Computed values

Compound	System	Functional	Remark	ν_imag(TS) (lower bound) [1/cm]
amorphous SiO2 with 4.1 F per nm²	etch step (*O)SiF3 + HF(g) + NH3(g) → *OH + NH3(g) + SiF4(g) (HF breaking the last Si-O back bond, with NH3 as the proton's relay; once the site has reacted with 1 HF), at the Si that starts bonded to F at 1.56, F at 1.57, F at 1.57 and O at 1.61 Å, whose 1.61 Å bond breaks, 1.45 nm² cell	r2SCAN+rVV10	one patch of a glass that a learned potential made; one site of one small amorphous model; the saddle covers only a later part of the step; the surface is metastable, as it has a lower form; so low a frequency is only rough	105